First-principles data

C impurity at the (10$\bar{1}$3) symmetric tilt boundary with [1$\bar{2}$10] tilt axis in hexagonal close-packed Ru, 0.67 nm² per solute atom by DFT (r2SCAN) (remark: not checked against measurements; the host has moments that may be an artifact) -> free surface segregation energy E$_{seg}$ (bulk Ru interstitial reference, most stable site on either fracture surface, exothermic negative) -1.71 eV
surface step CHCHCHCHCHCO* + O* → CCHCHCHCHCO* + OH* on the (111) face of rhodium by harmonic transition-state theory on optB88-vdW//rev-vdW-DF2 (remark: the same calculation in rev-vdW-DF2 missed its lab check on barriers) -> log10 of the site-normalized forward rate constant in s⁻¹ at unit coverages, 200 °C -0.4, log10 of the site-normalized forward rate constant in s⁻¹ at unit coverages, 300 °C 2.0, log10 of the site-normalized forward rate constant in s⁻¹ at unit coverages, 400 °C 3.7, log10 k$_{b}$ (s⁻¹ per site, unit coverages) at 300 °C 2.3
initially bare TiN(100), after adsorbing 22.4 H per nm², removal of one surface atom as TiH(g), 0.71 nm² cell by r2SCAN+rVV10 (remark: not checked against measurements; a rebuilt layer, which a real surface needn't reach; an upper bound) -> ΔE$_{removal}$ at the most favorable site found, with any ligands drawn from the surface 7.44 eV
zinc orthostannate in P4$_{1}$22, erbium replacing zinc, substitutional on Wyckoff site 4c, surrounded by 4 oxygen atoms at a mean 1.99 Å, atoms taken from and returned to the pure elements by rev-vdW-DF2 with HSE06 band edges (remark: the guest's 4f shell is frozen; not checked against measurements) -> formation energy for E$_{F}$ in the middle of the band gap -5.05 eV, lowest-formation-energy charge state at midgap 1 e